Relaxed structures from a DFT study of one impact of a neutral 25 eV Xe atom on Si(100)-(2×1), with one Cl on each dimer atom; incident along the normal, aimed at a point 0.1 Å from the highest Si atom, on a line that passes 0.75 Å from Cl 1.9 Å above the top and 0.10 Å from Si at the top

They can include metastable forms, forms that only their symmetry keeps from distorting, and reference structures, such as a clean host or a free molecule. Many lattices were held, and may come from another functional. Learned potentials proposed many of the starting structures, and made any amorphous part.

A slab after an impact (16 Cl, 32 H and 144 Si atoms), relaxed in r2SCAN with the first 64 atoms held:
192
Lattice="10.8715 10.8715 0 -10.8715 10.8715 0 0 0 27.6" pbc="T T F"
H 0.805 0.805 2.004
H 1.913 1.913 2.004
H -1.914 3.522 2
H 3.523 3.523 2.004
H -0.804 4.632 2
H 4.63 4.63 2.004
H -4.63 6.241 2.004
H 0.804 6.24 2
H 6.241 6.241 2.004
H -3.523 7.348 2.004
H 1.914 7.35 2
H 7.348 7.348 2.004
H -7.35 8.958 2
H -1.913 8.959 2.004
H 3.522 8.958 2
H 8.959 8.959 2.004
H -6.24 10.068 2
H -0.805 10.066 2.004
H 4.632 10.068 2
H 10.066 10.066 2.004
H -4.632 11.675 2
H 0.805 11.677 2.004
H 6.24 11.675 2
H -3.522 12.786 2
H 1.913 12.784 2.004
H 7.35 12.786 2
H -1.914 14.393 2
H 3.523 14.395 2.004
H -0.804 15.503 2
H 4.63 15.502 2.004
H 0.804 17.111 2
H 1.914 18.221 2
Si 0 0 2.927
Si -2.718 2.718 2.927
Si 2.718 2.718 2.927
Si -5.436 5.436 2.927
Si 0 5.436 2.927
Si 5.436 5.436 2.927
Si -8.154 8.154 2.927
Si -2.718 8.154 2.927
Si 2.718 8.154 2.927
Si 8.154 8.154 2.927
Si -5.436 10.872 2.927
Si 0 10.872 2.927
Si 5.436 10.872 2.927
Si -2.718 13.589 2.927
Si 2.718 13.589 2.927
Si 0 16.307 2.927
Si -1.359 1.359 4.286
Si -4.077 4.077 4.286
Si 1.359 4.077 4.286
Si -6.795 6.795 4.286
Si -1.359 6.795 4.286
Si 4.077 6.795 4.286
Si -9.513 9.513 4.286
Si -4.077 9.513 4.286
Si 1.359 9.513 4.286
Si 6.795 9.513 4.286
Si -6.795 12.231 4.286
Si -1.359 12.231 4.286
Si 4.077 12.231 4.286
Si -4.077 14.948 4.286
Si 1.359 14.948 4.286
Si -1.359 17.666 4.286
Si 0.071 8.042 5.541
Si -2.732 5.462 5.637
Si 2.775 10.85 5.582
Si -8.167 10.886 5.628
Si -5.435 13.593 5.629
Si 5.42 13.605 5.632
Si -2.723 16.309 5.632
Si -0.012 19.043 5.626
Si -0.012 2.733 5.658
Si 2.733 5.42 5.654
Si -5.448 8.173 5.662
Si 5.439 8.15 5.656
Si -2.697 10.863 5.663
Si 8.141 10.885 5.657
Si -0.013 13.577 5.682
Si 2.702 16.323 5.66
Si -1.274 9.331 6.848
Si 1.491 12.222 6.932
Si -1.393 4.114 6.998
Si -4.06 6.829 7.019
Si 1.36 6.779 7.005
Si 4.077 9.535 7
Si 9.515 9.513 6.999
Si -6.821 9.557 7.004
Si -9.509 12.232 7.002
Si -4.1 12.278 7.032
Si 6.764 12.267 7
Si -6.781 14.932 7.011
Si -1.4 14.982 7.043
Si 4.083 14.962 7.007
Si -4.068 17.659 7.01
Si 1.329 17.709 7.001
Si 0.452 10.445 8.037
Si 2.667 8.211 8.347
Si -2.766 2.772 8.356
Si -5.416 5.449 8.358
Si -0.053 5.478 8.362
Si 5.354 5.515 8.364
Si -8.197 8.216 8.361
Si -2.664 8.184 8.38
Si -10.865 10.869 8.356
Si 5.398 10.926 8.363
Si -5.496 10.952 8.373
Si -8.153 13.588 8.367
Si 2.748 13.581 8.381
Si -3.002 13.896 8.419
Si -0.061 16.387 8.365
Si -2.713 19.027 8.359
Cl -1.314 11.6 8.455
Si -1.383 1.386 9.623
Si 1.333 4.107 9.633
Si -6.788 6.851 9.626
Si 6.772 9.537 9.63
Si -4.064 9.62 9.637
Si 1.346 15.011 9.607
Si 4.009 6.866 9.666
Si -4.097 4.112 9.797
Si -1.372 6.823 9.816
Si -9.536 9.545 9.804
Si 4.067 12.249 9.822
Si -6.823 12.28 9.832
Si -1.4 17.704 9.821
Si 1.389 9.485 9.901
Si -4.278 15.146 9.906
Si -1.844 12.8 10.125
Si -0.037 2.757 10.942
Si -5.427 8.226 10.942
Si 8.12 10.908 10.94
Si 2.711 16.361 10.941
Si 2.621 5.518 10.967
Si 5.374 8.237 10.966
Si 0.013 13.759 11.054
Si -2.747 5.474 11.193
Si -0.043 8.167 11.248
Si -8.191 10.915 11.203
Si 2.725 10.903 11.244
Si -2.908 11.005 11.158
Si 5.417 13.628 11.193
Si -0.038 19.071 11.196
Si -5.549 13.676 11.284
Si -2.792 16.413 11.259
Si 1.252 1.479 12.436
Si -1.319 4.057 12.431
Si -4.168 6.914 12.431
Si -6.758 9.484 12.431
Si 9.398 9.62 12.437
Si 6.827 12.194 12.43
Si 1.248 12.333 12.449
Si 3.981 15.051 12.427
Si 1.386 17.629 12.418
Si 3.914 4.271 12.47
Si 1.463 6.84 12.521
Si 6.619 6.944 12.474
Si 4.051 9.398 12.514
Si -1.473 9.66 12.451
Si -1.366 14.987 12.542
Si -4.187 12.262 12.658
Si -0.547 0.55 13.626
Si -2.253 2.26 13.629
Si 2.139 3.293 13.642
Si 0.454 5.023 13.641
Si -5.97 5.982 13.627
Si 7.588 8.727 13.646
Si 5.86 10.415 13.632
Si 2.182 14.137 13.648
Si 3.183 18.55 13.616
Si 4.762 6.114 13.689
Si -3.268 8.715 13.663
Si -0.55 11.434 13.677
Si -2.272 13.146 13.738
Si 0.484 15.866 13.695
Si -5.033 10.381 13.764
Si 3.061 7.817 13.986
Cl -5.409 16.28 15.517
Cl -0.058 0.065 15.569
Cl -2.752 2.75 15.569
Cl 2.653 2.772 15.57
Cl -5.473 5.514 15.572
Cl -0.058 5.476 15.589
Cl -2.721 8.206 15.582
Cl 8.107 8.229 15.579
Cl 0.01 10.915 15.586
Cl 5.392 10.922 15.578
Cl 2.694 13.645 15.581
Cl 0.091 16.392 15.645
Cl 2.677 19.045 15.55
Cl -5.543 10.7 15.732
Cl -2.625 13.634 15.707
